Task: estimate the HSE06 on r2SCAN geometries result for a Ga atom (with a share of the trapped electrons; neighbours O at 1.96, 1.97 and 1.97 Å; nearest metal Zn at 2.66 Å; 1.22 Å from the defect) at an O vacancy (charge 0; the missing O was bonded to 2 Ga and 2 Zn; nearest metals Ga at 1.2 Å, Zn at 1.8 Å, Zn at 1.9 Å, Ga at 2.6 Å and Ga at 2.9 Å) in InGaZnO4 in a low-density amorphous state at 5.53 g/cm³ (remark: such values missed their lab check; a learned potential made the glass).
Answer: quadrupole interaction constant C_Q of the ⁷¹Ga nucleus 17.0 MHz and EFG asymmetry parameter η 0.71